We ran DD-PBE0 on HSE06 geometries on a Pd$_{\mathrm{Si}}$ center in 4H-SiC (4H polytype, charge +1, spin 1/2, on the hexagonal site of Si, about C3v symmetry, nucleus: C with 4 Si at 1.88 to 1.89 Å, 2.95 Å from the atom with the most spin, mean of 3 alike) and found that its isotropic ¹³C hyperfine coupling a is 9.34 MHz, its axial ¹³C hyperfine coupling b (A∥ = a + 2b) is 2.62 MHz and its net spin on the atom (in its Voronoi cell) is 0.024 electrons.
When Ge on C's site next to interstitial C in C (space group Fd-3m) (charge -1, spin 1/2, about Cs symmetry, nucleus: C with 4 C at 1.38 to 1.55 Å, 1.38 Å from the atom with the most spin) is calculated with r2SCAN on HSE06 geometries (remark: in a test radical the isotropic part was over 25% off the all-electron value), the isotropic ¹³C hyperfine coupling a is -24.1 MHz and the axial ¹³C hyperfine coupling b (A∥ = a + 2b) is -1.60 MHz.